Within DFT-LDA, monoclinic HfO2, space group P21/c, with Ca on 3.12% and Nb on 6.25% of cation sites (stress-free, Hf29Nb2CaO64 SQS supercell, one configuration) (remark: not checked against measurements) is found to have a mean optical permittivity of 5.09. (cyclopentadienyl)tris(dimethylamido)hafnium adsorbed on a full inhibitor layer of butylphosphonic acid (bound by BuPO3H2 → PC4H10O3* + ½ H2; 5.4 per nm²) on bare Cu(111) (1.48 nm² cell, gas at 10 Pa) was studied in transition-state theory on rev-vdW-DF2//r2SCAN+rVV10 (remark: not checked against measurements; with estimated vibrations), where its log10 of the equilibrium fractional coverage by the intact molecule, ignoring reactions (250 °C) equals -11.4. Within HSE06 on r2SCAN geometries, an O atom (bonded to 2 In and 1 Zn at 1.93 to 2.15 Å) in a-In–Ga–Zn–O with cation ratio In:Ga:Zn = 10:1:1 (no defects, quench #3) (remark: such values missed their lab check; a learned potential made the glass) is found to have a quadrupole coupling C_Q of ¹⁷O of 3.61 MHz. Within DFT (PBEsol), Al–Sc co-doped polar o-phase HfO2 (Pca2_1) with Al on 6.25% and Sc on 6.25% of cation sites, compensated by vacancies on 3.12% of O sites (zero stress, single Hf28Al2Sc2O62 SQS, single domain, axis 1 ∥ long axis, axis 3 ∥ P (fluorite reference)) (remark: not checked against measurements) is found to have an elastic constant C11 of 292 GPa, an elastic constant C22 of 364 GPa, an elastic constant C33 of 379 GPa, an elastic constant C23 of 132 GPa, an elastic constant C13 of 80 GPa and an elastic constant C12 of 118 GPa. Within rev-vdW-DF2, MoHCp2 adsorbed on Si-terminated hexagonal MoSi2(10-11) (remark: this method missed its lab check; the surface itself rearranges) is found to have a formation energy (against Mo(s), CH4(g) and H2(g)) of 9.88 eV. Within r2SCAN+rVV10, the reaction [C4H9S]* + MoO2(acac)2 → acac* + [C4H9S]MoO2(acac) (MoO2(acac)2 = bis(acetylacetonato)dioxomolybdenum) at a full inhibitor layer of butanethiol (bound by BuSH → C4H9S* + ½ H2; 5.9 per nm²) on clean Mo(110) (lateral cell area: 1.54 nm²) (remark: not checked against measurements; a structure isn't fully relaxed; from a constrained structure, not a true saddle; its electronic state is in doubt) is found to have a transition-state energy (relative to the separated reactants) of 5.75 eV and an activation barrier (from the adsorbed state) of 6.57 eV. A surface Al atom (bonded to 5 O; 1.5 Å below the adsorbate-free surface's top heavy atom) beside intact adsorbed SiHCl3 on clean α-Al2O3(0001) slab (coverage = 0.73/nm2) was studied in PBEsol ΔSCF on r2SCAN+rVV10 geometries (remark: its lab check passed, but had no case like this; at best metastable, as a reacted form is lower; a bond of the surface opens), where its core-level Al 2p3/2 binding-energy shift (relative to the substrate's own line) equals 0.23 eV. bismuth-doped 4H-SiC (P6_3mc) containing 3.0×10²¹ cm⁻³ of substitutional Bi_C (6.25% of that sublattice) (periodically repeated neutral dopants, h site coordinated by 4 Si, r2SCAN lattice constants of the pristine host, site symmetry 3m, no SOC) was studied in HSE06 on r2SCAN geometries (remark: not checked against measurements; another form is close in energy, and other methods may prefer it; the valence band edge is ill-defined), where its theoretical mean energy of the lowest minority-spin impurity band in the gap (above the valence band edge) equals 0.34 eV, its theoretical bottom of the lowest minority-spin impurity band in the gap (above the valence band edge) equals -0.06 eV, its theoretical top of the lowest minority-spin impurity band in the gap (above the valence band edge) equals 0.95 eV, its filling of the lowest minority-spin impurity band in the gap equals 100 %, its share on Bi of the lowest minority-spin impurity band in the gap equals 33 % and its share on Bi's neighbors of the lowest minority-spin impurity band in the gap equals 18 %. A surface Hf atom (bonded to 6 O, and to Cl of the adsorbate; 1.2 Å below the adsorbate-free surface's top heavy atom; one of 5 alike) beside reacted Si2Cl6 (split into Cl4Si2 (on Hf and O) and 2 × Cl (on Hf)) on pristine (-111) facet of m-HfO2 (coverage = 0.76/nm2) was studied in PBEsol ΔSCF on r2SCAN+rVV10 geometries (remark: its lab check passed, but had no case like this; its calibration, in a metal, may not carry over; other products may be lower; less sure for a transition metal in a compound), where its core-level Hf 4f7/2 binding energy (from the vacuum level of the adsorbate-free surface, calibrated to one measured line) equals 21.36 eV. A Ga atom (neighbours O at 1.80, 1.82, 1.88 and 2.00 Å; nearest metal Ga at 2.68 Å; 2.4 Å from the defect) at an O vacancy (charge +1; the missing O was bonded to 3 Ga; nearest metals Ga at 1.7 Å, Ga at 2.4 Å, Zn at 3.3 Å, Zn at 3.4 Å and Ga at 3.5 Å) in amorphous oxide of Ga and Zn in the atomic ratio 2:1 was studied in HSE06 on r2SCAN geometries (remark: not checked against measurements; a learned potential made the glass; this method's Ga and In couplings were 30 to 70% too small in two measured radicals; the isotropic part lacks core polarization; this form is never the stable one in HSE06), where its isotropic ⁶⁹Ga hyperfine coupling equals 54.4 MHz, its principal ⁶⁹Ga hyperfine value (smallest in size) equals 41.8 MHz, its principal ⁶⁹Ga hyperfine value (middle in size) equals 44.6 MHz and its principal ⁶⁹Ga hyperfine value (largest in size) equals 76.8 MHz. Within LAK, interstitial H in a stack of amorphous HfO2 between Ti3AlC(001) electrodes (0.9 Å from the electrode's outer plane at interface 1, 7.2×10¹³ per cm²) (remark: one site in one model; only its sign was checked against measurements) is found to have a shift of the electron barrier (positive if the effective work function rises) of 0.05 eV. Within DFT (PBEsol), wurtzite GaN with Sc on 33.3% of the cation sites (stress-free, one quasi-random Ga32Sc16N48 cell, single domain) (remark: not checked against measurements) is found to have an elastic constant C11 of 273 GPa, an elastic constant C12 of 137 GPa, an elastic constant C13 of 120 GPa, an elastic constant C33 of 222 GPa and an elastic constant C44 of 73 GPa. Within DFT (r2SCAN), the complex formed by a hydrogen interstitial defect and a fluorine interstitial defect in baddeleyite (zirconium(IV) oxide) (charge 0, C1 symmetry, local vibrational mode: the 2nd highest of 2, a bend or wag of H across its bond to O) (remark: the structure may be metastable in r2SCAN) is found to have an isotope shift of the harmonic wavenumber (¹⁸O in place of ¹⁶O at an O 0.97 Å from the defect's H) of -4.6 cm-1. Within CCSD(T)//PBE0-D3(BJ), the gas-phase reaction WCp2H2 + H2 → WCpH3 + CpH (remark: not checked against measurements; a ground state's spin is unsure) is found to have a reaction enthalpy at 298 K of 353.9 kJ/mol. Within rev-vdW-DF2, the reaction CH3N(C)CH2CHCH2* + O* → CH3N(C)CH2CCH2* + OH* on Ni(111) (remark: not checked against measurements) is found to have a reaction energy (each species adsorbed separately) of 0.32 eV. Within r2SCAN ΔSCF on r2SCAN+rVV10 geometries, a C atom (in C3H10N, which has no bond to the surface; bonded to 3 H and N; one of 3 alike) of reacted NMe3 (turned into C3H10N (with H from the slab, with no bond to the surface)) on amorphous SiO2 surface at a coverage of 4.1 OH per nm² (coverage = 0.69/nm2) (remark: its lab check passed, but had no case like this; one small patch, and a learned potential made the glass; the surface is metastable, as it has a lower form; other products may be lower) is found to have a core-level C 1s binding energy (from the vacuum level of the adsorbate-free surface, calibrated to one measured line) of 292.22 eV.